Computed values

Calculations on rhenium tetrafluoride (C2/m) (spin polarization neglected) with r2SCAN meta-GGA yield a heat of formation of -2.3 eV atom⁻¹. Calculations on LaYZn2Si2 (I-4m2) (no spin) with r2SCAN meta-GGA yield a heat of formation of -0.7 eV atom⁻¹. With r2SCAN meta-GGA, we obtain for Lu4OsAu3 (Im-3m) (spin polarization neglected) a heat of formation of -0.7 eV atom⁻¹. With GGA-PBE, we obtain for NaLi(BF4)2 (C2/m) a heat of formation of -3.0 eV atom⁻¹. When FeF2 (P42/mnm) is measured, the formation enthalpy is -711.3 kJ/mol (298 K). With GGA-PBE, we obtain for rutile-type iron(II) fluoride a heat of formation of -1.9 eV atom⁻¹. With r2SCAN meta-GGA, we obtain for Ni3Fe2Te2O12 (R3) a heat of formation of -1.3 eV atom⁻¹. Calculations on Th2RhSi3 (Fmmm) with r2SCAN meta-GGA yield a heat of formation of -1.0 eV atom⁻¹. With r2SCAN meta-GGA, we obtain for Ti3MoAl4 (I4/mmm) a heat of formation of -0.4 eV atom⁻¹. With r2SCAN+U, we obtain for KSrTiOsO6 (P4/nmm) a heat of formation of -2.5 eV atom⁻¹. Calculations on ScPtSn (P-62c) with GGA-PBE yield a heat of formation of -1.0 eV atom⁻¹. With r2SCAN meta-GGA, we obtain for CoNi (P6_3/mmc) a heat of formation of 0.0 eV atom⁻¹. With r2SCAN+rVV10, we obtain for RbTmS2 (R-3m) a heat of formation of -2.2 eV atom⁻¹. Calculations on Te2S7 (C2) with r2SCAN+rVV10 yield a heat of formation of 0.0 eV atom⁻¹. With HSE06 hybrid DFT, we obtain for KCuO (I4/mmm) a heat of formation of -1.0 eV atom⁻¹. With GGA-PBE, we obtain for Na2LiSb (Cmcm) a heat of formation of -0.5 eV atom⁻¹. Calculations on CaCr2Cl6 (P-1) with r2SCAN+rVV10 yield a heat of formation of -1.9 eV atom⁻¹. With HSE06 hybrid DFT, we obtain for CaThF6 (P-6m2) a heat of formation of -4.1 eV atom⁻¹. Calculations on YAlH6 (R-3m) with HSE06 hybrid DFT yield a heat of formation of -0.3 eV atom⁻¹. With r2SCAN+rVV10, we obtain for CsPtHg3 (Pm-3m) a heat of formation of -0.3 eV atom⁻¹. With GGA-PBE, we obtain for KLa(CO3)2 (Pmc2_1) a heat of formation of -2.2 eV atom⁻¹. With r2SCAN+D4, we obtain for TeSCl8 (Fmm2) a heat of formation of -0.6 eV atom⁻¹. With r2SCAN meta-GGA, we obtain for silver tetrafluoroaurate (Immm) a heat of formation of -1.2 eV atom⁻¹. With r2SCAN meta-GGA, we obtain for Ba2FeSiO6 (P2_1) a heat of formation of -2.7 eV atom⁻¹. With r2SCAN meta-GGA, we obtain for Li3ScSb2 (P-3m1) a heat of formation of -0.9 eV atom⁻¹.